Computed values

1. the gas-phase dissociative electron attachment e⁻ + HNiPr2 → NiPr2 + H⁻, parent molecule: diisopropylamine: B2GP-PLYP-D3(BJ)//ωB97X-D3(BJ) (remark: not checked against measurements) Eth (thermochemical, 0 K) 3.39 eV
2. e + MnS → Mn+ + S- + e (ion-pair production, gas phase): CCSD(T)//ωB97X-D3(BJ) (remark: not checked against measurements) Eth (thermochemical, 0 K) 8.17 eV
3. wurtzite GaN (P63mc), Au on Ga's site, net spin 3 μB at charge +1 and 2 μB at charge 0: DD-r2SCAN (remark: such values missed their lab check) Franck–Condon shift dFC in charge state +1, from the geometry of charge state 0 0.47 eV, Huang–Rhys factor S for relaxation in charge state +1 from the geometry of charge state 0 19, accepting-mode phonon energy ħΩ for charge state +1, along the +1/0 configuration coordinate 18 meV, Franck–Condon shift dFC in charge state 0, from the geometry of charge state +1 0.43 eV, Huang–Rhys factor S for relaxation in charge state 0 from the geometry of charge state +1 17, accepting-mode phonon energy ħΩ for charge state 0, along the +1/0 configuration coordinate 18 meV
4. amorphous SiO2 with 4.1 OH per nm², reaction [C2H3O2]* + Ru(acac)2(CO)2 → [C2H3O2]Ru(acac)2(CO)* + CO (Ru(acac)2(CO)2 = bis(acetylacetonato)dicarbonylruthenium) at a full inhibitor layer of acetic acid (bound by AcOH + OH* → C2H3O2* + H2O; 3.4 per nm²), 1.45 nm² cell, gas at 10 Pa: transition-state theory on HSE06-D3(BJ)//r2SCAN+rVV10 (remark: not checked against measurements; an unconfirmed saddle; crowded by its periodic images; one patch of a glass that a learned potential made; the separated products may be too high; the slab has a lower form; with estimated vibrations) log10(net TOF / s⁻¹) at 150 °C, without competing reactions -19.1, log10(net TOF / s⁻¹) at 250 °C, without competing reactions -16.2, log10(net TOF / s⁻¹) at 350 °C, without competing reactions -14.3
5. rock-salt mercury(II) telluride, r2SCAN lattice parameters and atomic positions: HSE06 (remark: without dispersion, so weakly bound layers or chains may lie too far apart; the lattice has imaginary phonons at 295 K in one or more functionals) resistivity–mean free path product, constant-λ approximation 12.6 ×10⁻¹⁶ Ω m²
6. gas-phase reaction Se(NHMe)2 → Se(NHMe) + NHMe: CCSD(T)//PBE0-D3(BJ) (remark: not checked against measurements) reaction enthalpy for bond cleavage at 298 K 213.0 kJ/mol
7. dissociation step *SiF(CH₃)₃ → *SiF(CH₃)₂ + *CH₃ on the (0001) facet of Ru: RPBE//rev-vdW-DF2 (remark: not checked against measurements) ΔE of reaction with adsorbates at infinite separation -0.12 eV
8. SiHF₂_ads → SiF₂_ads + H_ads on silicon-terminated NiSi₂(111): rev-vdW-DF2 d(Si–H) at the transition state for the bond being cleaved 1.77 Å, transition-state imaginary-mode wavenumber with immobile slab atoms, sign dropped 133 1/cm, net charge on the adsorbate at the saddle point (Bader partitioning) -0.47 e, zero-point energy contribution to the forward activation barrier -0.06 eV